1. polar orthorhombic (Pca21) Hf0.75Zr0.25O2 with Mg on 6.25% of the cation sites and compensating vacancies on 3.12% of the O sites, stress-free, one quasi-random Hf23Zr7Mg2O62 cell, uniform polarization reversal through the tetragonal structure: PBEsol (remark: not checked against measurements) energy barrier to polarisation reversal, ΔEb 37.5 meV per formula unit, reaction energy of polarization switching, E_final − E_initial, without dopant rearrangement 3.1 meV per formula unit, spontaneous polarisation along c, taken as half the switched charge 47.0 μC/cm2
2. polar orthorhombic (Pca21) HfO2 with Y on 6.25% of the cation sites and compensating vacancies on 1.56% of the O sites, (001) film at -3% biaxial strain, one quasi-random Hf30Y2O63 cell, uniform polarization reversal with the polar and spacer layers swapping roles: HSE06 on r2SCAN+rVV10 geometries (remark: not checked against measurements) energy barrier to polarisation reversal, ΔEb 64.1 meV per formula unit
3. polar orthorhombic ZrO₂ (space group Pca2_1) with 3.12% of the cations replaced by Mg and 3.12% by W, zero stress, single Zr₃₀MgWO₆₄ SQS, homogeneous polarization switching via Pbcm, O ions crossing the cation planes: LDA (remark: not checked against measurements) energy barrier to polarisation reversal, ΔEb 129.8 meV per formula unit, reaction energy of polarization switching, E_final − E_initial, without dopant rearrangement -0.9 meV per formula unit, spontaneous polarisation along c, taken as half the switched charge 67.2 μC/cm2
4. Ti-doped polar orthorhombic Hf₀.₅Zr₀.₅O₂ (Pca2₁) with Ti on 12.5% of cation sites, ε = 0% (biaxial), (111) film, Hf₁₄Zr₁₄Ti₄O₆₄ SQS supercell, uniform P reversal along the tetragonal-mediated path: LDA (remark: not checked against measurements; the tetragonal structure is distorted) energy barrier to polarisation reversal, ΔEb 57.4 meV per formula unit, reaction energy of polarization switching, E_final − E_initial, without dopant rearrangement 2.3 meV per formula unit, spontaneous polarisation along c, taken as half the switched charge 58.2 μC/cm2
5. polar orthorhombic (Pca21) ZrO2 with Ga on 6.25% of the cation sites and compensating vacancies on 1.56% of the O sites, (001) film at -3% biaxial strain, one quasi-random Zr30Ga2O63 cell, lowest unconstrained path found for polarization reversal in 32 formula units: HSE06 on r2SCAN+rVV10 geometries (remark: not checked against measurements; the path passes a structure below both polar states) energy barrier to polarisation reversal, ΔEb 32.7 meV per formula unit